## cyclo[C(CH3)CH(O)CHCCH]* → cyclo[C(CH3)CCCHCH(O)]* + H* on Ir(100)
harmonic transition-state theory on rev-vdW-DF2 results
remark: this method missed its lab check on barriers
log10 of the forward rate coefficient in s⁻¹ at 200 °C: 9.2
log10 of the forward rate coefficient in s⁻¹ at 300 °C: 9.9
log10 of the forward rate coefficient in s⁻¹ at 400 °C: 10.4
log10(k_rev/s⁻¹) at 300 °C, per site at unit coverages: 8.1

## elementary step RuCl2(CO)3* → RuCl2(CO)2* + CO* on Ru(0001) at an Zn precoverage of 15.7 nm⁻², 1.02 nm² cell
harmonic transition-state theory on r²SCAN+rVV10//rev-vdW-DF2 results
remark: the same calculation in rev-vdW-DF2 missed its lab check on clean surfaces' barriers; it may split as it lands; may be too fast, as any rise to the separated fragments isn't counted
log10 of the forward rate coefficient in s⁻¹ at 200 °C: 1.7
log10 of the forward rate coefficient in s⁻¹ at 300 °C: 3.7
log10 of the forward rate coefficient in s⁻¹ at 400 °C: 5.1